First-principles data

Within r2SCAN, Pt_Si–C_Si in c-elemental silicon (charge -1, Cs but nearly C3v symmetry, local vibrational mode: the 2nd highest of 2) is found to have a mode kinetic energy fraction on the defect C of 0.79, a mode KE fraction on one Si at 1.93 Å from defect C (higher of 2 values) of 0.10, a lesser of the fractional contributions to the mode kinetic energy from the 2 Si neighbours 1.93 Å away from the C of the defect of 0.09 and a vibration angle of the defect's C atom from a ⟨110⟩ direction of 2 degrees.